First-principles data

crystal	system	theory	remark	mean energy of the second-lowest Ti d level in the conduction band (above the valence band edge) [eV]	bottom of the second-lowest Ti d level in the conduction band (above the valence band edge) [eV]	top of the second-lowest Ti d level in the conduction band (above the valence band edge) [eV]	filling of the second-lowest Ti d level in the conduction band [%]	share on Ti of the second-lowest Ti d level in the conduction band [%]
Ti-substituted R3m InGaZnO4 (In-site fraction 4%, dopant density 4.9×10²⁰ cm⁻³)	crystalline, Ga and Zn in distinct layers, ordered neutral dopants, lattice constants fixed at pristine r2SCAN values, SOC neglected	LAK on r²SCAN geometries	not checked against measurements	5.05	4.76	5.40	0.0	36